clean Si-Co-Si trilayer-terminated CoSi2(111), surface Co atom (bonded to H and 7 Si, and to C of the adsorbate; 0.4 Å below the adsorbate-free surface's top heavy atom) beside reacted InMe3 (split into CH3In (on Co and Si), CH3 (on Co and Si) and CH3 (on Si)), coverage 0.91 per nm² by r2SCAN+rVV10 (remark: other products may be lower) => cobalt–hydrogen bond length 1.82 Å, min. Co-Si bond distance 2.22 Å, Co-Si bond length (max) 2.43 Å, length of the Co-C bond to the adsorbed species 2.30 Å